Relaxed structures from a DFT study of atomic I adsorbed on Ir(111) precovered with 7.8 Cl per nm²

They can include metastable forms and reference structures, such as a clean host or a free molecule. Learned potentials proposed many of the starting structures, and made any amorphous part.

A slab (Cl8IIr96), relaxed in rev-vdW-DF2 with the first 64 atoms held:
105
Lattice="10.9144 0 0 -5.4572 9.4522 0 0 0 27.5" pbc="T T F"
Ir 1.364 0.788 6
Ir 4.093 0.788 6
Ir 6.822 0.788 6
Ir 9.55 0.788 6
Ir 0 3.151 6
Ir 2.729 3.151 6
Ir 5.457 3.151 6
Ir 8.186 3.151 6
Ir -1.364 5.514 6
Ir 1.364 5.514 6
Ir 4.093 5.514 6
Ir 6.822 5.514 6
Ir -2.729 7.877 6
Ir 0 7.877 6
Ir 2.729 7.877 6
Ir 5.457 7.877 6
Ir 0 0 8.228
Ir 2.729 0 8.228
Ir 5.457 0 8.228
Ir 8.186 0 8.228
Ir -1.364 2.363 8.228
Ir 1.364 2.363 8.228
Ir 4.093 2.363 8.228
Ir 6.822 2.363 8.228
Ir -2.729 4.726 8.228
Ir 0 4.726 8.228
Ir 2.729 4.726 8.228
Ir 5.457 4.726 8.228
Ir -4.093 7.089 8.228
Ir -1.364 7.089 8.228
Ir 1.364 7.089 8.228
Ir 4.093 7.089 8.228
Ir 0 1.575 10.456
Ir 2.729 1.575 10.456
Ir 5.457 1.575 10.456
Ir 8.186 1.575 10.456
Ir -1.364 3.938 10.456
Ir 1.364 3.938 10.456
Ir 4.093 3.938 10.456
Ir 6.822 3.938 10.456
Ir -2.729 6.301 10.456
Ir 0 6.301 10.456
Ir 2.729 6.301 10.456
Ir 5.457 6.301 10.456
Ir -4.093 8.665 10.456
Ir -1.364 8.665 10.456
Ir 1.364 8.665 10.456
Ir 4.093 8.665 10.456
Ir 1.364 0.788 12.684
Ir 4.093 0.788 12.684
Ir 6.822 0.788 12.684
Ir 9.55 0.788 12.684
Ir 0 3.151 12.684
Ir 2.729 3.151 12.684
Ir 5.457 3.151 12.684
Ir 8.186 3.151 12.684
Ir -1.364 5.514 12.684
Ir 1.364 5.514 12.684
Ir 4.093 5.514 12.684
Ir 6.822 5.514 12.684
Ir -2.729 7.877 12.684
Ir 0 7.877 12.684
Ir 2.729 7.877 12.684
Ir 5.457 7.877 12.684
Ir 8.192 0.007 14.9
Ir 1.357 2.358 14.899
Ir 4.113 2.36 14.902
Ir 0.01 4.714 14.943
Ir 2.734 4.741 14.9
Ir 5.455 4.712 14.943
Ir 8.191 4.708 14.876
Ir -1.355 7.075 14.917
Ir 1.355 7.084 14.888
Ir 4.111 7.084 14.887
Ir 6.823 7.074 14.918
Ir -2.725 9.449 14.87
Ir 6.827 2.341 14.952
Ir 9.555 2.342 14.95
Ir 0.006 9.437 14.951
Ir 5.46 9.438 14.955
Ir 2.736 1.558 17.014
Ir -2.72 6.258 17.049
Ir 2.734 6.295 17.032
Ir 0.037 1.563 17.145
Ir 5.439 1.564 17.143
Ir -1.335 3.915 17.085
Ir 1.385 3.946 17.082
Ir 4.089 3.948 17.088
Ir 6.812 3.918 17.087
Ir -4.071 8.657 17.089
Ir -1.369 8.659 17.087
Ir 1.342 8.662 17.065
Ir 4.131 8.66 17.069
Ir 8.194 1.56 17.185
Ir 0.004 6.291 17.164
Ir 5.472 6.29 17.152
Cl 2.735 7.87 18.929
Cl 2.736 3.864 19.105
Cl -2.721 8.617 19.112
I 8.198 4.676 19.241
Cl 0.332 1.534 19.433
Cl 5.147 1.533 19.432
Cl 8.195 1.456 19.491
Cl 0.065 6.329 19.499
Cl 5.412 6.329 19.49

A slab (Cl8IIr96), relaxed in rev-vdW-DF2 with the first 64 atoms held:
105
Lattice="10.9144 0 0 -5.4572 9.4522 0 0 0 27.5" pbc="T T F"
Ir 1.364 0.788 6
Ir 4.093 0.788 6
Ir 6.822 0.788 6
Ir 9.55 0.788 6
Ir 0 3.151 6
Ir 2.729 3.151 6
Ir 5.457 3.151 6
Ir 8.186 3.151 6
Ir -1.364 5.514 6
Ir 1.364 5.514 6
Ir 4.093 5.514 6
Ir 6.822 5.514 6
Ir -2.729 7.877 6
Ir 0 7.877 6
Ir 2.729 7.877 6
Ir 5.457 7.877 6
Ir 0 0 8.228
Ir 2.729 0 8.228
Ir 5.457 0 8.228
Ir 8.186 0 8.228
Ir -1.364 2.363 8.228
Ir 1.364 2.363 8.228
Ir 4.093 2.363 8.228
Ir 6.822 2.363 8.228
Ir -2.729 4.726 8.228
Ir 0 4.726 8.228
Ir 2.729 4.726 8.228
Ir 5.457 4.726 8.228
Ir -4.093 7.089 8.228
Ir -1.364 7.089 8.228
Ir 1.364 7.089 8.228
Ir 4.093 7.089 8.228
Ir 0 1.575 10.456
Ir 2.729 1.575 10.456
Ir 5.457 1.575 10.456
Ir 8.186 1.575 10.456
Ir -1.364 3.938 10.456
Ir 1.364 3.938 10.456
Ir 4.093 3.938 10.456
Ir 6.822 3.938 10.456
Ir -2.729 6.301 10.456
Ir 0 6.301 10.456
Ir 2.729 6.301 10.456
Ir 5.457 6.301 10.456
Ir -4.093 8.665 10.456
Ir -1.364 8.665 10.456
Ir 1.364 8.665 10.456
Ir 4.093 8.665 10.456
Ir 1.364 0.788 12.684
Ir 4.093 0.788 12.684
Ir 6.822 0.788 12.684
Ir 9.55 0.788 12.684
Ir 0 3.151 12.684
Ir 2.729 3.151 12.684
Ir 5.457 3.151 12.684
Ir 8.186 3.151 12.684
Ir -1.364 5.514 12.684
Ir 1.364 5.514 12.684
Ir 4.093 5.514 12.684
Ir 6.822 5.514 12.684
Ir -2.729 7.877 12.684
Ir 0 7.877 12.684
Ir 2.729 7.877 12.684
Ir 5.457 7.877 12.684
Ir 0.002 0.001 14.87
Ir 2.741 0.003 14.903
Ir 8.189 0.01 14.935
Ir 1.382 2.376 14.886
Ir 9.551 2.355 14.941
Ir -0.002 4.718 14.865
Ir 2.744 4.732 14.938
Ir 8.178 4.719 14.943
Ir -4.085 7.074 14.875
Ir -1.355 7.088 14.882
Ir 1.362 7.092 14.885
Ir 4.089 7.075 14.876
Ir 5.466 0.007 14.964
Ir 4.112 2.363 14.977
Ir 6.825 2.359 14.996
Ir 5.462 4.71 14.968
Ir 0.001 6.28 17.038
Ir -4.082 8.656 16.999
Ir 4.115 8.669 17.032
Ir 0.036 1.574 17.074
Ir 2.728 1.58 17.093
Ir -1.363 3.928 17.07
Ir 1.367 3.949 17.053
Ir -2.707 6.305 17.077
Ir 2.711 6.311 17.081
Ir 5.461 6.287 17.067
Ir -1.35 8.639 17.094
Ir 1.367 8.64 17.096
Ir 5.453 1.545 17.181
Ir 8.235 1.553 17.163
Ir 4.076 3.957 17.166
Ir 6.838 3.958 17.179
Cl 5.364 7.755 19.005
Cl 1.439 1.359 19.136
Cl -2.145 7.593 19.144
Cl 2.057 7.553 19.151
I -0.045 4.64 19.301
Cl 8.607 1.405 19.436
Cl 3.784 4.194 19.443
Cl 7.019 4.292 19.448
Cl 5.294 1.241 19.45

A slab (Cl8IIr96), relaxed in rev-vdW-DF2 with the first 64 atoms held:
105
Lattice="10.9144 0 0 -5.4572 9.4522 0 0 0 27.5" pbc="T T F"
Ir 1.364 0.788 6
Ir 4.093 0.788 6
Ir 6.822 0.788 6
Ir 9.55 0.788 6
Ir 0 3.151 6
Ir 2.729 3.151 6
Ir 5.457 3.151 6
Ir 8.186 3.151 6
Ir -1.364 5.514 6
Ir 1.364 5.514 6
Ir 4.093 5.514 6
Ir 6.822 5.514 6
Ir -2.729 7.877 6
Ir 0 7.877 6
Ir 2.729 7.877 6
Ir 5.457 7.877 6
Ir 0 0 8.228
Ir 2.729 0 8.228
Ir 5.457 0 8.228
Ir 8.186 0 8.228
Ir -1.364 2.363 8.228
Ir 1.364 2.363 8.228
Ir 4.093 2.363 8.228
Ir 6.822 2.363 8.228
Ir -2.729 4.726 8.228
Ir 0 4.726 8.228
Ir 2.729 4.726 8.228
Ir 5.457 4.726 8.228
Ir -4.093 7.089 8.228
Ir -1.364 7.089 8.228
Ir 1.364 7.089 8.228
Ir 4.093 7.089 8.228
Ir 0 1.575 10.456
Ir 2.729 1.575 10.456
Ir 5.457 1.575 10.456
Ir 8.186 1.575 10.456
Ir -1.364 3.938 10.456
Ir 1.364 3.938 10.456
Ir 4.093 3.938 10.456
Ir 6.822 3.938 10.456
Ir -2.729 6.301 10.456
Ir 0 6.301 10.456
Ir 2.729 6.301 10.456
Ir 5.457 6.301 10.456
Ir -4.093 8.665 10.456
Ir -1.364 8.665 10.456
Ir 1.364 8.665 10.456
Ir 4.093 8.665 10.456
Ir 1.364 0.788 12.684
Ir 4.093 0.788 12.684
Ir 6.822 0.788 12.684
Ir 9.55 0.788 12.684
Ir 0 3.151 12.684
Ir 2.729 3.151 12.684
Ir 5.457 3.151 12.684
Ir 8.186 3.151 12.684
Ir -1.364 5.514 12.684
Ir 1.364 5.514 12.684
Ir 4.093 5.514 12.684
Ir 6.822 5.514 12.684
Ir -2.729 7.877 12.684
Ir 0 7.877 12.684
Ir 2.729 7.877 12.684
Ir 5.457 7.877 12.684
Ir 4.102 2.345 14.945
Ir 9.549 2.343 14.946
Ir 1.37 2.355 14.869
Ir 6.827 2.376 14.898
Ir -2.709 4.721 14.888
Ir 0.004 4.713 14.919
Ir 2.735 4.714 14.918
Ir 5.447 4.721 14.889
Ir -4.086 7.1 14.901
Ir -1.369 7.081 14.947
Ir 1.369 7.085 14.876
Ir 4.105 7.08 14.943
Ir -0.005 9.443 14.9
Ir 2.745 9.445 14.902
Ir -2.723 9.436 14.951
Ir 5.462 9.435 14.954
Ir 6.827 3.93 17.032
Ir 1.373 8.631 17.023
Ir 0.003 1.566 17.078
Ir 2.744 1.564 17.077
Ir 5.477 1.576 17.079
Ir 8.182 1.579 17.083
Ir -1.353 3.92 17.146
Ir 1.372 3.903 17.056
Ir -2.692 6.296 17.071
Ir 0.003 6.295 17.083
Ir 2.743 6.295 17.082
Ir 5.437 6.297 17.066
Ir 4.102 3.921 17.157
Ir -4.084 8.646 17.177
Ir -1.326 8.653 17.155
Ir 4.074 8.653 17.153
Cl 6.827 5.501 18.939
Cl 1.373 2.249 19.005
Cl 6.828 1.453 19.096
I 1.374 6.172 19.372
Cl -1.404 3.842 19.473
Cl 4.153 3.84 19.482
Cl -4.081 8.599 19.466
Cl -1.108 8.707 19.453
Cl 3.861 8.707 19.451

A slab (Cl8IIr96), relaxed in rev-vdW-DF2 with the first 64 atoms held:
105
Lattice="10.9144 0 0 -5.4572 9.4522 0 0 0 27.5" pbc="T T F"
Ir 1.364 0.788 6
Ir 4.093 0.788 6
Ir 6.822 0.788 6
Ir 9.55 0.788 6
Ir 0 3.151 6
Ir 2.729 3.151 6
Ir 5.457 3.151 6
Ir 8.186 3.151 6
Ir -1.364 5.514 6
Ir 1.364 5.514 6
Ir 4.093 5.514 6
Ir 6.822 5.514 6
Ir -2.729 7.877 6
Ir 0 7.877 6
Ir 2.729 7.877 6
Ir 5.457 7.877 6
Ir 0 0 8.228
Ir 2.729 0 8.228
Ir 5.457 0 8.228
Ir 8.186 0 8.228
Ir -1.364 2.363 8.228
Ir 1.364 2.363 8.228
Ir 4.093 2.363 8.228
Ir 6.822 2.363 8.228
Ir -2.729 4.726 8.228
Ir 0 4.726 8.228
Ir 2.729 4.726 8.228
Ir 5.457 4.726 8.228
Ir -4.093 7.089 8.228
Ir -1.364 7.089 8.228
Ir 1.364 7.089 8.228
Ir 4.093 7.089 8.228
Ir 0 1.575 10.456
Ir 2.729 1.575 10.456
Ir 5.457 1.575 10.456
Ir 8.186 1.575 10.456
Ir -1.364 3.938 10.456
Ir 1.364 3.938 10.456
Ir 4.093 3.938 10.456
Ir 6.822 3.938 10.456
Ir -2.729 6.301 10.456
Ir 0 6.301 10.456
Ir 2.729 6.301 10.456
Ir 5.457 6.301 10.456
Ir -4.093 8.665 10.456
Ir -1.364 8.665 10.456
Ir 1.364 8.665 10.456
Ir 4.093 8.665 10.456
Ir 1.364 0.788 12.684
Ir 4.093 0.788 12.684
Ir 6.822 0.788 12.684
Ir 9.55 0.788 12.684
Ir 0 3.151 12.684
Ir 2.729 3.151 12.684
Ir 5.457 3.151 12.684
Ir 8.186 3.151 12.684
Ir -1.364 5.514 12.684
Ir 1.364 5.514 12.684
Ir 4.093 5.514 12.684
Ir 6.822 5.514 12.684
Ir -2.729 7.877 12.684
Ir 0 7.877 12.684
Ir 2.729 7.877 12.684
Ir 5.457 7.877 12.684
Ir 8.179 0.008 14.891
Ir -1.351 2.353 14.934
Ir 1.371 2.359 14.883
Ir 4.114 2.352 14.914
Ir -2.719 4.72 14.876
Ir 0.016 4.719 14.934
Ir 2.738 4.746 14.898
Ir 5.462 4.713 14.939
Ir -4.079 7.091 14.939
Ir 1.354 7.091 14.891
Ir 4.111 7.078 14.878
Ir -2.708 9.44 14.915
Ir 5.445 9.434 14.899
Ir 6.834 2.347 14.951
Ir -1.344 7.087 14.951
Ir 0.008 9.448 14.973
Ir 2.76 1.557 17.027
Ir 2.744 6.29 17.034
Ir 4.11 8.656 17.033
Ir 0.013 1.565 17.071
Ir -1.331 3.919 17.077
Ir 1.378 3.932 17.069
Ir 6.827 3.931 17.082
Ir 4.099 3.955 17.079
Ir -2.719 6.3 17.082
Ir -4.104 8.652 17.08
Ir 1.356 8.669 17.076
Ir 5.468 1.585 17.17
Ir 8.224 1.569 17.161
Ir 0.025 6.272 17.161
Ir 5.479 6.289 17.151
Ir -1.368 8.65 17.17
Cl 2.738 7.871 18.929
Cl 0.941 0.554 19.079
Cl 2.718 3.606 19.073
I -2.707 4.714 19.241
Cl 8.538 1.477 19.47
Cl 5.414 1.835 19.456
Cl 0.264 6.043 19.47
Cl 5.409 6.325 19.49
Cl -1.612 8.573 19.456

A slab (Cl8IIr96), relaxed in rev-vdW-DF2 with the first 64 atoms held:
105
Lattice="10.9144 0 0 -5.4572 9.4522 0 0 0 27.5" pbc="T T F"
Ir 1.364 0.788 6
Ir 4.093 0.788 6
Ir 6.822 0.788 6
Ir 9.55 0.788 6
Ir 0 3.151 6
Ir 2.729 3.151 6
Ir 5.457 3.151 6
Ir 8.186 3.151 6
Ir -1.364 5.514 6
Ir 1.364 5.514 6
Ir 4.093 5.514 6
Ir 6.822 5.514 6
Ir -2.729 7.877 6
Ir 0 7.877 6
Ir 2.729 7.877 6
Ir 5.457 7.877 6
Ir 0 0 8.228
Ir 2.729 0 8.228
Ir 5.457 0 8.228
Ir 8.186 0 8.228
Ir -1.364 2.363 8.228
Ir 1.364 2.363 8.228
Ir 4.093 2.363 8.228
Ir 6.822 2.363 8.228
Ir -2.729 4.726 8.228
Ir 0 4.726 8.228
Ir 2.729 4.726 8.228
Ir 5.457 4.726 8.228
Ir -4.093 7.089 8.228
Ir -1.364 7.089 8.228
Ir 1.364 7.089 8.228
Ir 4.093 7.089 8.228
Ir 0 1.575 10.456
Ir 2.729 1.575 10.456
Ir 5.457 1.575 10.456
Ir 8.186 1.575 10.456
Ir -1.364 3.938 10.456
Ir 1.364 3.938 10.456
Ir 4.093 3.938 10.456
Ir 6.822 3.938 10.456
Ir -2.729 6.301 10.456
Ir 0 6.301 10.456
Ir 2.729 6.301 10.456
Ir 5.457 6.301 10.456
Ir -4.093 8.665 10.456
Ir -1.364 8.665 10.456
Ir 1.364 8.665 10.456
Ir 4.093 8.665 10.456
Ir 1.364 0.788 12.684
Ir 4.093 0.788 12.684
Ir 6.822 0.788 12.684
Ir 9.55 0.788 12.684
Ir 0 3.151 12.684
Ir 2.729 3.151 12.684
Ir 5.457 3.151 12.684
Ir 8.186 3.151 12.684
Ir -1.364 5.514 12.684
Ir 1.364 5.514 12.684
Ir 4.093 5.514 12.684
Ir 6.822 5.514 12.684
Ir -2.729 7.877 12.684
Ir 0 7.877 12.684
Ir 2.729 7.877 12.684
Ir 5.457 7.877 12.684
Ir 2.715 0.001 14.882
Ir 8.202 0.003 14.876
Ir 10.901 0.002 14.932
Ir 1.359 2.36 14.949
Ir 4.101 2.364 14.904
Ir 6.833 2.376 14.897
Ir 2.719 4.74 14.914
Ir 5.449 4.715 14.929
Ir -4.081 7.072 14.868
Ir -1.359 7.084 14.94
Ir 1.358 7.095 14.926
Ir 4.104 7.082 14.883
Ir 0.003 9.442 14.865
Ir -1.353 2.37 14.975
Ir -2.715 4.707 14.959
Ir -0.001 4.723 14.982
Ir 5.464 1.596 17.018
Ir 1.35 8.668 17.029
Ir 2.734 1.531 17.064
Ir 8.211 1.575 17.079
Ir 1.392 3.948 17.115
Ir 4.076 3.95 17.099
Ir -2.709 6.294 17.081
Ir 2.756 6.32 17.077
Ir 5.483 6.284 17.05
Ir -4.098 8.645 17.05
Ir 4.105 8.64 17.074
Ir -1.371 8.669 17.075
Ir 0.015 1.542 17.165
Ir -1.352 3.932 17.19
Ir 6.791 3.927 17.15
Ir 0.013 6.334 17.154
Cl 6.943 0.744 18.982
Cl 3.597 0.508 19.124
Cl 3.381 7.505 19.138
Cl 2.684 3.91 19.16
I -4.009 7.091 19.284
Cl 6.358 3.832 19.445
Cl 0.062 6.708 19.438
Cl 0.09 1.215 19.453
Cl -1.38 3.942 19.467

A slab (Cl8Ir96), relaxed in rev-vdW-DF2 with the first 64 atoms held:
104
Lattice="10.9144 0 0 -5.4572 9.4522 0 0 0 27.5" pbc="T T F"
Ir 1.364 0.788 6
Ir 4.093 0.788 6
Ir 6.822 0.788 6
Ir 9.55 0.788 6
Ir 0 3.151 6
Ir 2.729 3.151 6
Ir 5.457 3.151 6
Ir 8.186 3.151 6
Ir -1.364 5.514 6
Ir 1.364 5.514 6
Ir 4.093 5.514 6
Ir 6.822 5.514 6
Ir -2.729 7.877 6
Ir 0 7.877 6
Ir 2.729 7.877 6
Ir 5.457 7.877 6
Ir 0 0 8.228
Ir 2.729 0 8.228
Ir 5.457 0 8.228
Ir 8.186 0 8.228
Ir -1.364 2.363 8.228
Ir 1.364 2.363 8.228
Ir 4.093 2.363 8.228
Ir 6.822 2.363 8.228
Ir -2.729 4.726 8.228
Ir 0 4.726 8.228
Ir 2.729 4.726 8.228
Ir 5.457 4.726 8.228
Ir -4.093 7.089 8.228
Ir -1.364 7.089 8.228
Ir 1.364 7.089 8.228
Ir 4.093 7.089 8.228
Ir 0 1.575 10.456
Ir 2.729 1.575 10.456
Ir 5.457 1.575 10.456
Ir 8.186 1.575 10.456
Ir -1.364 3.938 10.456
Ir 1.364 3.938 10.456
Ir 4.093 3.938 10.456
Ir 6.822 3.938 10.456
Ir -2.729 6.301 10.456
Ir 0 6.301 10.456
Ir 2.729 6.301 10.456
Ir 5.457 6.301 10.456
Ir -4.093 8.665 10.456
Ir -1.364 8.665 10.456
Ir 1.364 8.665 10.456
Ir 4.093 8.665 10.456
Ir 1.364 0.788 12.684
Ir 4.093 0.788 12.684
Ir 6.822 0.788 12.684
Ir 9.55 0.788 12.684
Ir 0 3.151 12.684
Ir 2.729 3.151 12.684
Ir 5.457 3.151 12.684
Ir 8.186 3.151 12.684
Ir -1.364 5.514 12.684
Ir 1.364 5.514 12.684
Ir 4.093 5.514 12.684
Ir 6.822 5.514 12.684
Ir -2.729 7.877 12.684
Ir 0 7.877 12.684
Ir 2.729 7.877 12.684
Ir 5.457 7.877 12.684
Ir 0.002 0.004 14.877
Ir 2.736 0 14.919
Ir 8.191 0.007 14.938
Ir 1.378 2.365 14.875
Ir 9.548 2.35 14.925
Ir 0.003 4.723 14.876
Ir 2.752 4.734 14.917
Ir 8.172 4.723 14.926
Ir -4.084 7.078 14.879
Ir -1.362 7.09 14.874
Ir 1.371 7.098 14.87
Ir 4.093 7.078 14.886
Ir 5.463 0.009 14.959
Ir 4.11 2.362 14.97
Ir 6.825 2.358 14.988
Ir 5.465 4.714 14.965
Ir 1.346 3.964 17.036
Ir 0.012 6.258 17.028
Ir -4.082 8.658 17.02
Ir 4.107 8.672 17.04
Ir 0.027 1.615 17.087
Ir 2.718 1.584 17.092
Ir -1.334 3.945 17.053
Ir 4.076 3.961 17.141
Ir -2.676 6.285 17.088
Ir 2.702 6.3 17.083
Ir 5.468 6.287 17.067
Ir -1.355 8.636 17.089
Ir 1.368 8.643 17.089
Ir 5.449 1.55 17.176
Ir 8.235 1.561 17.15
Ir 6.846 3.959 17.157
Cl 5.429 7.826 18.99
Cl 1.401 1.611 19.136
Cl 1.819 7.398 19.127
Cl -1.946 7.474 19.141
Cl 5.281 1.276 19.446
Cl 8.606 1.379 19.417
Cl 3.697 4.238 19.402
Cl 7.091 4.293 19.42
